| Compound | Case | Theory | Remark | Result |
|---|---|---|---|---|
| clean (100) surface of silicon with p(2×2) ordering of buckled dimers | intact adsorbed SiH3(NMe2), coverage 0.85 per nm² | r²SCAN on r²SCAN+rVV10 geometries | at best metastable, as a reacted form is lower | shift of the vacuum level by the adsorbate (relative to the adsorbate-free surface) -1.02 eV |
| gaseous Al(hfac)(CH3)2 | 10 Pa in 100 Pa of N2, hfac: hexafluoroacetylacetonate | unimolecular rate theory on r²SCAN-D4//PBE0-D3(BJ) | the same calculation in ωB97M-V missed its lab check on main-group rates; faster routes may be missing | log10 of an upper bound on the total one-step unimolecular decomposition rate in s⁻¹ (100 °C) -14.9; log10 of an upper bound on the total one-step unimolecular decomposition rate in s⁻¹ (200 °C) -7.9; log10 of an upper bound on the total one-step unimolecular decomposition rate in s⁻¹ (300 °C) -3.4; log10 of an upper bound on the total one-step unimolecular decomposition rate in s⁻¹ (400 °C) -0.2; temperature at which an upper bound on the total one-step unimolecular decomposition rate reaches 0.01 s⁻¹ 340 °C |
| Si0.5Ge0.5(100)-(2×1) slab whose dimer atoms each carry one H | C atom (in C5H9N2, which has no bond to the surface; bonded to H and 2 N) of reacted 1,3-dimethylimidazol-2-ylidene (turned into C5H9N2 (with H from the slab, with no bond to the surface)), coverage 0.82 per nm² | HSE06 ΔSCF on r²SCAN+rVV10 geometries | one random arrangement of the alloy; other products may be lower; a charge-transfer final state, so the main line may lie higher | core-level C 1s binding energy (from the vacuum level of the adsorbate-free surface, calibrated to one measured line) 291.25 eV |
| (101)-oriented α-cristobalite SiO2 with a single-silanol surface concentration of 4.9 × 10¹⁴ cm⁻² | C atom (in C12H31AlN3; bonded to 3 H and C; 1.6 Å above the adsorbate-free surface's top heavy atom; one of 3 alike) of reacted Al(NEt2)3 (turned into C12H31AlN3 (with H from the slab, on O)), coverage 0.61 per nm² | PBEsol ΔSCF on r²SCAN+rVV10 geometries | not checked against measurements; other products may be lower | core-level C 1s binding-energy shift (relative to C bonded to 3 H and C in gaseous Al(NEt2)3) -0.11 eV |
| clean (100)-oriented TiN surface | MoF6 adsorbed on a full inhibitor layer of bis(dimethylamino)dimethylsilane (bound by SiMe2(NMe2)2 → SiC4H12N* + C2H6N*; 1.1 per nm²), 1.78 nm² cell | r²SCAN+rVV10 | not checked against measurements; its electronic state is in doubt | molecular adsorption energy (negative if bound) -5.52 eV |
| gaseous CrI3 | name: chromium triiodide | ωB97M-V//ωB97X-D3(BJ) | - | change in the anion's energy on relaxing from the neutral's geometry -0.51 eV |
| unsupported 6-cation-layer HfO2 (110) slab cleaved from the tetragonal P42/nmc phase | indexed on a 3.6 × 3.6 × 5.2 Å cell, bare, held to its symmetry | HSE06 on r²SCAN+rVV10 geometries | not checked against measurements | energy of the crystal that it was cut from relative to the bulk monoclinic (P21/c) phase 154.7 meV per cation |
| an O vacancy near the interface of amorphous HfO2 on amorphous InGaZn4O7 | 4.0 Å into the amorphous InGaZn4O7 from interface 2, at a site bonded to 1 Ga + 2 Zn | TASK | one site in one model; a metastable level in HSE06; the glass itself may hold the carrier; the same calculation in HSE06 missed its lab check | transition level above valence band of amorphous InGaZn4O7 (+1/0) 1.51 eV |